DFT results

According to DFT-r2SCAN, Mg2PbSeTe2 in Cm has a direction-averaged hole mass mh (harmonic mean) of 0.698 mₑ. At the r2SCAN+D3(BJ) level, C4H4TlI3N2 in P-1 (under uniaxial strain of +0.75% in the [010] direction) (remark: doubtful) shows a direction-averaged hole mass mh (harmonic mean) of 2.830 mₑ. According to DFT-r2SCAN, SbGa3Se4Te2 in Cm (remark: doubtful) has a direction-averaged hole mass mh (harmonic mean) of 0.800 mₑ. At the DFT-r2SCAN level, TaLaN2O in Fmmm ((001) plane strained biaxially by +1.5%, remaining dimensions unchanged) shows a direction-averaged hole mass mh (harmonic mean) of 1.967 mₑ, an E_strain of 8.527 meV per atom and an average in-plane stress (tensile positive) of 7.049 GPa. According to SCAN, PbSiO3 in Pmmn (on the lattice of PbCO3) has a direction-averaged hole mass mh (harmonic mean) of 1.077 mₑ and a median optical transition energy of 7.572 eV. At the HSE06+D3(BJ) level, C4H6I2N2Zn in Cmcm (at p = 4 GPa) (remark: doubtful) shows a direction-averaged hole mass mh (harmonic mean) of 0.682 mₑ. At the rev-vdW-DF2 level, Pb2CdMgO4 in Pmm2 shows a direction-averaged hole mass mh (harmonic mean) of 0.821 mₑ, a Hill-averaged shear modulus GH of 11.89 GPa, an E_VRH of 31.24 GPa, a median optical transition energy of 4.754 eV and a polycrystalline Poisson's ratio ν (Hill average) of 0.314. According to rev-vdW-DF2, Sn2SeTe in Cm (remark: doubtful: the gap is so narrow that the bands may be inverted) has a direction-averaged hole mass mh (harmonic mean) of 0.127 mₑ. At the r2SCAN+D3(BJ)-ATM+SOC level, C4H5I3O3 in P-1 (at p = 6 GPa) (remark: doubtful) shows a direction-averaged hole mass mh (harmonic mean) of 1.255 mₑ. At the DFT-r2SCAN level, SiO2 in P21/c ((100) in-plane biaxial strain of -1.5%) shows a direction-averaged hole mass mh (harmonic mean) of 2.557 mₑ, an E_strain of 0.695 meV per atom and an average in-plane stress (tensile positive) of -0.614 GPa. According to DFT (LDA), scheelite-type WPbO4 in I41/a (under uniaxial strain of -0.5% in the [001] direction) has a direction-averaged hole mass mh (harmonic mean) of 1.508 mₑ. According to DFT-PBEsol, HfSrS3 in I4/mcm (remark: doubtful) has a direction-averaged hole mass mh (harmonic mean) of 0.305 mₑ. According to revTPSS, spinel CdY2S4 in Fd-3m has a direction-averaged hole mass mh (harmonic mean) of 0.522 mₑ. At the DFT-r2SCAN level, Sr2Ca2AsBiO in I4mm (remark: doubtful) shows a direction-averaged hole mass mh (harmonic mean) of 0.317 mₑ. According to DFT-PBEsol, TiCu2MgS4 in I-4 (remark: doubtful) has a direction-averaged hole mass mh (harmonic mean) of 1.151 mₑ. At the DFT-PBEsol level, Fe2Sr2NaN3 in C2/c (under uniaxial strain of -1.5% in the [100] direction) (remark: doubtful: the gap is so narrow that the bands may be inverted) shows a direction-averaged hole mass mh (harmonic mean) of 0.862 mₑ. According to DFT (LDA), C7H8S in P21 (at p = 4 GPa) has a direction-averaged hole mass mh (harmonic mean) of 9.165 mₑ. At the BEEF-vdW level, Rb2GeSb2 in Ibam shows a direction-averaged hole mass mh (harmonic mean) of 0.761 mₑ. At the TASK level, NiAs-type BaO in P63/mmc shows a direction-averaged hole mass mh (harmonic mean) of 0.929 mₑ. At the DFT-r2SCAN level, VCsAs2O7 in C2 (remark: doubtful) shows a direction-averaged hole mass mh (harmonic mean) of 4.641 mₑ. According to DFT-r2SCAN, Rb6O2ClBr in Cmmm has a direction-averaged hole mass mh (harmonic mean) of 1.309 mₑ. At the r2SCAN+D3(BJ) level, C14H16N2Te6 in P-1 (at 4 GPa) shows a direction-averaged hole mass mh (harmonic mean) of 1.360 mₑ. According to GLLB-SC, n-butane (C4H10) (at p = 3 GPa) (remark: doubtful) has a direction-averaged hole mass mh (harmonic mean) of 1.895 mₑ. According to DFT-r2SCAN, InScBr6 in Fm-3m (remark: doubtful) has a direction-averaged hole mass mh (harmonic mean) of 1.153 mₑ. At the DFT-r2SCAN level, AgYSeTe in R-3m (in the LaAgSeTe lattice) shows a direction-averaged hole mass mh (harmonic mean) of 0.800 mₑ. According to r2SCAN+D3(BJ)-ATM, C10H5ClO3 in P-1 (at p = 4 GPa) (remark: doubtful) has a direction-averaged hole mass mh (harmonic mean) of 6.927 mₑ. At the DFT-r2SCAN level, Ga6InP7 in R3 shows a direction-averaged hole mass mh (harmonic mean) of 0.222 mₑ. According to DFT-r2SCAN, LiNa2SbS4 in I-4 (remark: doubtful: it relaxed to a cell whose proportions differ from the given one's by over 8%) has a direction-averaged hole mass mh (harmonic mean) of 5.795 mₑ. According to HSE06+D3(BJ), CaClI in C2/m (remark: doubtful) has a direction-averaged hole mass mh (harmonic mean) of 1.231 mₑ. At the r2SCAN+rVV10 level, InGaS3 in Cmc21 (+2.4% biaxial strain in the (010) plane, other dimensions held) shows a direction-averaged hole mass mh (harmonic mean) of 0.861 mₑ. According to DFT-HSE06, NbTaNa2O6 in R3 (remark: doubtful) has a direction-averaged hole mass mh (harmonic mean) of 3.081 mₑ. At the DFT-PBEsol level, GeSi13 in Cm (at p = 1.5 GPa) shows a direction-averaged hole mass mh (harmonic mean) of 0.213 mₑ.